Q: What does DD-PBE0 + transition-state theory with r²SCAN prefactors give for hydrogen-occupied oxygen vacancy (one H) in a-In-Ga-Sn-O, metal atomic ratio In:Ga:Sn = 4:1:1 (averaged across sites) (remark: a learned potential made the glass; not checked against measurements; in r2SCAN it would probably ionise first at some sites)?
A: The log10 of the lowest-barrier hop's rate per second (charge +1, from H on metal to a hydroxyl, at 100 °C) is -0.1, the log10 of the lowest-barrier hop's rate per second (charge +1, from H on metal to a hydroxyl, at 250 °C) is 3.6 and the log10 of the lowest-barrier hop's rate per second (charge +1, from H on metal to a hydroxyl, at 400 °C) is 5.8.

Q: What does PW6B95-D3(BJ)//ωB97X-D3(BJ) give for the protonolysis reaction Sn(OH)Cl(g) + H$_{2}$O(g) → Sn(OH)$_{2}$(g) + HCl(g)?
A: The reaction enthalpy at 298 K is 68.4 kJ/mol.